Computed values

| formula | symmetry | case | method | remark | calculated band gap [eV] | expt. |
|---|---|---|---|---|---|---|
| Ga3AlP2Sb2 | Cmm2 | +1.5% uniaxial strain along [001] | rVV10+SOC | - | 0.0 | - |
| CsKScBiTe4 | P2/m | - | DD-RSH-CAM | - | 2.1 | - |
| TiRuRh2 | P4/mmm | at the lattice parameters of TiRuNi2 | HSE06 | - | 0.0 | - |
| ordered WVS0.5Se3.5 | P3m1 | at the lattice parameters of W2Mo2SSe7 | HISS | - | 0.0 | - |
| TiMn2Ga | Fm-3m | at the lattice parameters of WMn2Ga | OFR2 | doubtful | 0.0 | - |
| 6H-carborundum | P63mc | - | DD-PBE0 | - | 3.0 | band gap 2.86 eV (6H, 300 K) |
| YClBr2 | C2/m | (001)-plane biaxial strain: +0.75% | DD-r2SCANH | - | 7.0 | - |
| TbAgTe2 | P-421m | - | HSEsol | doubtful: the cells may be in different spin or electronic states, so their differences needn't come from the stated change | 1.5 | - |